The reaction C4H9S* → C4H8 + SH* at a full inhibitor layer of butanethiol (bound by BuSH → C4H9S* + ½ H2; 5.9 per nm²) on clean Mo(110) (1.54 nm² cell) was studied in transition-state theory on optB88-vdW//r2SCAN+rVV10 (remark: r2SCAN+rVV10 missed its lab check on layers' densities and losses; a higher saddle may lie on the way; with estimated vibrations), where its forward activation energy from the Arrhenius equation at 250 °C equals 1.56 eV, its log10[k₊ (s⁻¹)] for the forward reaction at 250 °C equals -1.8 and its log kb (base 10, backward reaction, s⁻¹) at 250 °C equals 7.9. Sb on Si's site next to Te on Si's site in diamond cubic Si (Fd-3m) (charge +1, atom: Sb with 3 Si at 2.55 Å and 1 Te at 3.27 Å, part of the defect) was studied in PBEsol ΔSCF on r2SCAN geometries (remark: such values missed their lab check, which had only other elements; one k-point can split like atoms by about 0.3 eV), where its Sb 3d binding energy minus that of antimony substituting for silicon in charge state +1 equals -0.80 eV. Within transition-state theory on optB88-vdW//r2SCAN+rVV10, the reaction [C4H9S]* + MoO2Cl2 → Cl* + [C4H9S]MoO2Cl at a full inhibitor layer of butanethiol (bound by BuSH + OH* → C4H9S* + H2O; 4.1 per nm²) on amorphous MoO3 slab with a surface OH density of 4.1 per nm², modeling the native oxide on molybdenum (1.46 nm² cell, gas at 10 Pa) (remark: not checked against measurements; no saddle was found; one patch of a glass that a learned potential made; the products lie above the transition state; with estimated vibrations) is found to have a decadic logarithm of the reaction probability per incident molecule at 400 °C of -10.4. Within r2SCAN ΔSCF, an oxygen-site vacancy in IGZO (InGaZnO4) (P2/m) (Ga and Zn ordered in rows, charge 0, on the O site with 2 Ga at 1.88 to 2.15 Å and 2 Zn at 1.97 Å, atom: Zn with 4 O at 2.01 to 2.28 Å, 1.7 Å from the defect) (remark: such values missed their lab check, which had only other elements) is found to have a Zn 2p core-electron binding energy shift (ΔCEBE) relative to the pristine lattice of 0.18 eV, a Zn 2p initial-state CLS vs. defect-free bulk of 0.80 eV and a final-state relaxation contribution to the Zn 2p BE shift from the perfect-lattice value of -0.62 eV. A C atom (in C2H6NSi; bonded to 2 H, N and Si) of the adsorbed product of the step O-SiH(NMe2)2* → O-SiH(NMeCH2)* + HNMe2 (earlier: SiH(NMe2)3 binds at O-H and loses NMe2 as HNMe2) on hydroxylated α-cristobalite SiO2(101) (single silanols, 4.9 OH/nm²) (coverage 0.61 per nm²) was studied in r2SCAN+rVV10 (remark: the product may have lower forms), where its r(C-H) equals 1.09 Å, its r(C-N) equals 1.53 Å, its r(C-Si) equals 1.82 Å and its height above the topmost non-hydrogen atom of the adsorbate-free surface equals 2.4 Å. The ligand transfer O* + NbF5 → O-NbF4* + F*, which hands F to a top Ga atom (originally bonded to 3 O) on bare (010) surface of β-Ga2O3 (1.37 nm² cell) was studied in r2SCAN+rVV10 (remark: the saddle may be that of another motion; the surface is metastable, as it has a lower form), where its zero-point correction to the apparent activation barrier, measured from the separated reactants equals 0.05 eV. Within r²SCAN, copper (Cu) (Fm-3m) (in compression along [111], other stresses relaxed) is found to have a change in volume when compressed to 12% strain of -2.1 %. The etch step *ZrF5 + *O + HF(g) + HF(g) → *ZrF5-F + *O-H + HF(g) (HF splitting its H-F bond over ZrF5 and O, with a second HF as the proton's relay) on fluorinated monoclinic ZrO2(-111), with 18.0 F per nm² (1.33 nm² cell) was studied in rev-vdW-DF2//r2SCAN+rVV10 (remark: not checked against measurements; a higher saddle may lie on the way; other bonds change too; the barrier may be largely the molecule's release from another site; the product isn't quite the equation's; the saddle covers only a later part of the step; the saddle covers only part of the step; the surface is metastable, as it has a lower form), where its reverse barrier from the adsorbed products equals 0.72 eV. Y-doped tetragonal (P42/nmc) HfO2 with Y on 6.25% of cation sites and compensating vacancies on 1.56% of O sites (clamped to the polar phase's (111) plane at 0% biaxial strain, in its own lowest orientation, one quasi-random Hf30Y2O63 cell) was studied in DFT-LDA (remark: not checked against measurements), where its one third of the trace of the optical dielectric tensor equals 5.13. Pt(MeCp)Me3 adsorbed on bare TiN(100) (coverage 0.86 per nm², intact) was studied in r2SCAN+rVV10 (remark: this method missed its lab check; partly dissociated, with a bond stretched by over 18%), where its E_slab+ads − E_slab − E_ads,free equals -2.23 eV. Within scalar-relativistic r2SCAN, a free pair of neutral sodium and zirconium atoms (lowest electronic state found, positive if the Zr end is positive) is found to have a dipole moment μ at an interatomic distance of 1.1 Å of 0.88 D, a dipole moment μ at an interatomic distance of 1.2 Å of 0.41 D, a dipole moment μ at an interatomic distance of 1.3 Å of 0.49 D, a dipole moment μ at an interatomic distance of 1.4 Å of -0.18 D, a dipole moment μ at an interatomic distance of 1.5 Å of -0.17 D and a dipole moment μ at an interatomic distance of 1.6 Å of -0.22 D. SO2 on p(2×2)-O/Ru(0001), 0.25 ML O in hcp hollows (coverage 0.99 per nm², intact) was studied in vdW-DF2 (remark: not checked against measurements), where its E_slab+ads − E_slab − E_ads,free equals -0.92 eV. Within LAK on r2SCAN geometries, a Ga atom (neighbours O at 1.88, 1.93, 1.93, 1.97 and 2.10 Å; nearest metal In at 3.11 Å; 7.08 Å from the defect) at an O vacancy holding one H (charge 0; as H on metal; the missing O was bonded to 3 Ga; nearest metals Ga at 1.8 Å, Ga at 1.8 Å, Ga at 2.4 Å, Ga at 3.4 Å and Ga at 3.5 Å) in In-Ga-O in the amorphous phase (In:Ga at. ratio 1:5) (remark: not checked against measurements; a learned potential made the glass; the isotropic part lacks core polarization; this form is never the stable one in HSE06) is found to have an isotropic hyperfine coupling a_iso of gallium-69 of 26.1 MHz, a ⁶⁹Ga principal HFCC (smallest in magnitude) of 24.4 MHz, an intermediate-magnitude principal component of the gallium-69 hyperfine interaction of 24.7 MHz and a largest-magnitude principal value of the ⁶⁹Ga hyperfine tensor of 29.2 MHz. Within dielectric-dependent r2SCAN hybrid on r2SCAN geometries, the perfect dislocation of pure screw character in gallium antimonide (GaSb) (F-43m) (Burgers vector 1/2⟨110⟩, line along ⟨110⟩, core structure: shuffle set, in the middle of a six-membered ring, dipole array with cores 21 Å apart) (remark: not checked against measurements) is found to have a dislocation energy per unit length, including core and elastic contributions of 0.726 eV/Å. Within harmonic transition-state theory on r2SCAN+rVV10//rev-vdW-DF2, the reaction SiHCl* → SiCl* + H* on Si-terminated CoSi2(111) (remark: the same calculation in rev-vdW-DF2 missed its lab check on barriers) is found to have a log10(k1/s⁻¹), forward step, T = 200 °C of 4.3, a log10(k1/s⁻¹), forward step, T = 300 °C of 5.9, a log10(k1/s⁻¹), forward step, T = 400 °C of 7.0 and a 300 °C reverse rate constant per site at unit coverages, log10(k/s⁻¹) of 2.7. The reaction Si2H6(g) → SiH3* + SiH3* (dissociative adsorption) at the two atoms of one dimer (bare Si and bare Si) on otherwise H-covered Si(001)-2×1, with one Ge atom just under the site (2.36 nm² cell) was studied in transition-state theory on ωB97M-V//r2SCAN+rVV10 with a CCSD(T) cluster correction (remark: r2SCAN+rVV10 missed its lab check on barriers), where its log10 of the rate constant in s⁻¹ from the adsorbed state at 800 °C equals 9.8 and its log10 of the rate constant in s⁻¹ from the adsorbed state at 1000 °C equals 10.2.